compound & case & functional & remark & result \\
\hline
freestanding (101)-oriented ZrO$_2$ thin film 8 cation layers thick, cut from the ferroelectric orthorhombic Pca2_1 phase & polar axis [001], O → N on the + face and O → F on the − face, 1 each per 37 Å² & HSE06 on r²SCAN+rVV10 geometries & this method missed its lab check; the k-mesh can miss a band edge & ionisation energy from the bulk band edge (polarisation's positive face) 7.21 eV; E$_{vac}$ − E$_{VBM}$(bulk) at the negative polar surface 8.11 eV \\
M-phase (P21/c) HfO$_2$ (001) film with 2 layers of metal ions and vacuum on both sides & pristine surface & r²SCAN+rVV10 & the same calculation in HSE06 missed its lab check; it may have no barrier to the lower form; only metastable; the k-mesh can miss a band edge & ionisation energy I from bulk E$_v$ at the face with higher E$_{vac}$ 7.43 eV; bulk-referenced IP of the surface with the lower vacuum energy 7.41 eV \\
freestanding (010)-oriented Hf$_{0.5}$Zr$_{0.5}$O$_2$ thin film 6 cation layers thick, cut from the ferroelectric orthorhombic Pca2_1 phase & polarization along the c axis, alternating Hf/Zr layers, coverage of 2 HCl per 27 Å² on each surface & one-shot HSE06 on r²SCAN+rVV10 orbitals and geometries & not checked against measurements; sensitive to the arrangement of H; the k-mesh can miss a band edge & ionisation potential averaged over the two faces 8.68 eV; depth of the conduction band minimum below the vacuum level, averaged over both faces 3.73 eV; computed E$_{gap}$ (counting any surface states) 4.95 eV \\
free-standing brookite TiO$_2$(001) slab with 6 cation layers & indexing cell: 9.2 × 5.4 × 5.1 Å, adsorbates: none & one-shot HSE06 on r²SCAN+rVV10 orbitals and geometries & this method missed its lab check; the k-mesh can miss a band edge & ionisation potential from the bulk valence band maximum averaged over the two faces 8.16 eV \\
unsupported slab model of β-Ga$_2$O$_3$(100) built from 6 cation layers of the C2/m crystal & indexed using lattice parameters 12.2, 3.0 and 5.8 Å, applied biaxial strain of -2%, nothing adsorbed & one-shot HSE06 on r²SCAN+rVV10 orbitals and geometries & this method missed its lab check; the k-mesh can miss a band edge & ionisation potential from the bulk valence band maximum averaged over the two faces 8.22 eV \\
freestanding (100)-oriented ZrO$_2$ thin film 6 cation layers thick, cut from the ferroelectric orthorhombic Pca2_1 phase & polar c direction, nothing adsorbed, each 51 Å² 1×2 cell with 1 O vacancy and 1 Sr in place of Zr, Sr in the top cation plane & r²SCAN+rVV10 & not checked against measurements; the k-mesh can miss a band edge & ionization energy of the surface near the dopants 6.39 eV; ionisation potential of the surface furthest from the dopants 7.59 eV; electron affinity χ on the dopant side 2.38 eV; χ (surface far from the dopants) 3.58 eV; computed E$_{gap}$ (counting any surface states) 4.01 eV \\
cubic MgO (110) slab model (rock salt, Fm-3m, 10 cation layers, no substrate) & 2×2 slab model with a 50 Å² cross section, 1 H$_2$O added to each of its two faces & one-shot HSE06 on r²SCAN+rVV10 orbitals and geometries & not checked against measurements; sensitive to the arrangement of H; the k-mesh can miss a band edge & ionisation potential averaged over the two faces 5.75 eV; depth of the conduction band minimum below the vacuum level, averaged over both faces 1.69 eV; computed E$_{gap}$ (counting any surface states) 4.06 eV \\
a free-standing (101) film of 5 cation layers cut from rutile (P42/mnm) SnO2 & bare & r²SCAN+rVV10 & the same calculation in HSE06 missed its lab check; the k-mesh can miss a band edge & ionisation potential from the bulk valence band maximum averaged over the two faces 7.80 eV \\
M-phase (P21/c) HfO$_2$ (001) film with 6 layers of metal ions and vacuum on both sides & 2×1 cell, bare, doped with 2 La for Hf and 1 O vacancy per 53 Å² cell, dopants in the outermost cation layer & one-shot HSE06 on r²SCAN+rVV10 orbitals and geometries & not checked against measurements; includes a lasting rearrangement of the host; the k-mesh can miss a band edge & ionization energy of the surface near the dopants 6.35 eV; ionisation potential of the surface furthest from the dopants 8.16 eV; electron affinity χ on the dopant side 1.27 eV; χ (surface far from the dopants) 3.09 eV; computed E$_{gap}$ (counting any surface states) 5.08 eV \\